Calculations on KBaSb in #216 with MGGAC yield a theoretical min. direct gap of 1.869 eV.

With DFT-HSE06, we obtain for FrRb4H5 in #71 a theoretical min. direct gap of 3.519 eV.

With DFT-HSE06, we obtain for the (010) surface of NaSnF2Br in P21/m (4.0 Å film) a theoretical min. direct gap of 5.063 eV.

Calculations on Cs2Pd3S4 in Fmmm with DFT-HSE06 yield a theoretical min. direct gap of 2.529 eV.

With DFT-HSE06, we obtain for MgY2Te4 in C2/m a theoretical min. direct gap of 1.754 eV.

With HSE12s, we obtain for a 2D form of Te2As2S in #166 (layer count 2) a theoretical min. direct gap of 1.284 eV.

Calculations on the (010) facet of Cu2ZnSnSeTe3 in #8 (d_slab = 12.7 Å) with GAM yield a theoretical min. direct gap of 0.594 eV.

With DFT-HSE06, we obtain for the (100) facet of SnPtO4 in #65 (d_slab = 6.5 Å) a theoretical min. direct gap of 1.842 eV.